Computed values

Calculations on the Ru(0001)/Ti(0001) coincidence interface with a solute Ni atom (1 solute per 1.01 nm², 16:13 surface unit cell match, twist angle 13.9°, Ti strain 2.2% and 2.2%) with DFT (PBEsol) (remark: the same calculation in r2SCAN missed its lab check; an idealized interface, with no sites tried inside the Ti; the conductor would break within itself first) yield a Rice-Wang change in cleavage work per impurity atom (negative when embrittling), impurity left on the Ru side of the cleaved interface of 0.15 eV.
With RPBE, we obtain for Mn at the coincidence interface of Cu(111) with Mo(110) (one solute atom per 1.11 nm², matched at 10:8 surface cells, rotated by 5.3°, Mo strained by 0.3% and -1.7%) (remark: the same calculation in r2SCAN missed its lab check; an idealized interface, with no sites tried inside the Mo; the conductor would break within itself first) a Rice-Wang change in cleavage work per impurity atom (negative when embrittling), impurity left on the Cu side of the cleaved interface of 0.26 eV.
Calculations on W segregated at the Σ9 (221)[1-10] symmetric tilt grain boundary in fcc Ir (A = 0.89 nm² per solute) with DFT (r2SCAN) (remark: only its sign was checked against measurements) yield a Rice-Wang change in work of separation per solute atom, solute at its most stable site on either fracture surface (negative if embrittling) of -0.21 eV and a change in work of separation per unit area (solute at its most stable site on either fracture surface) of -0.04 J/m^2.
With DFT (r2SCAN), we obtain for manganese substituting for copper at the coincidence interface of Al-terminated θ-phase CuAl2(001) with TiN(001) (1 solute per 0.72 nm², 1:4 surface unit cell match, twist angle 0°, TiN strain 0.3% and 0.3%) (remark: this method missed its lab check; an idealized interface, with no sites tried inside the TiN) a ΔW_sep per solute atom (Rice-Wang), solute on the CuAl2 fracture surface, negative for embrittlement of 0.58 eV and a ΔW_sep/A, solute on the CuAl2 fracture surface of 0.13 J/m^2.
With DFT (r2SCAN), we obtain for TiSi2 (Strukturbericht C54), (113) twin boundary, Sn on Ti site (area per solute 0.72 nm², axis convention a < b < c) (remark: not checked against measurements; the fracture surfaces are metastable) a solute-induced change in the work of separation per solute atom in the Rice-Wang model, solute staying where cleavage leaves it (negative = embrittling) of -1.51 eV, a Δ(2γ_int), solute left at its as-cleaved site of -0.34 J/m^2 and an energy to transfer the solute from a substitutional site in bulk TiSi2 to the free-surface site where cleavage leaves it of -3.58 eV.
Calculations on Ti in place of Al at the NiAl(110)/2L graphene coincidence interface (1 solute per 1.04 nm², 9:20 surface-cell coincidence, twist 30°, graphene strain 0.8% and -1.2%) with RPBE+D4 (remark: the same calculation in r2SCAN missed its lab check; an idealized interface, with no sites tried inside the graphene) yield a ΔW_sep per solute atom (Rice-Wang), solute on the NiAl fracture surface, negative for embrittlement of 0.02 eV.
Calculations on Ta substituting for Co at the coincidence interface of Si-terminated CoSi2(111) with Ta-terminated WC-type TaN(0001) (one solute atom per 0.86 nm², matched at 7:12 surface cells, rotated by 10.9°, TaN strained by -2.2% and -2.2%) with DFT (r2SCAN) (remark: this method missed its lab check; an idealized interface, with no sites tried inside the TaN; the conductor would break within itself first) yield a ΔW_sep per solute atom (Rice-Wang), solute on the TaN fracture surface, negative for embrittlement of 2.04 eV and a ΔW_sep/A, solute on the TaN fracture surface of 0.38 J/m^2.
With DFT (r2SCAN), we obtain for Ru at the Rh(111)/bcc Ta(110) coincidence interface (1 solute per 0.75 nm², 6:5 surface unit cell match, twist angle 19.5°, Ta strain -0.4% and -2.4%) (remark: this method missed its lab check; an idealized interface, with no sites tried inside the Ta; the host has moments that may be an artifact; the conductor would break within itself first) a Rice-Wang change in cleavage work per impurity atom (negative when embrittling), impurity left on the Ta side of the cleaved interface of -0.33 eV and a segregation-induced change in ideal work of fracture per unit area, solute ending up on the Ta fracture surface of -0.07 J/m^2.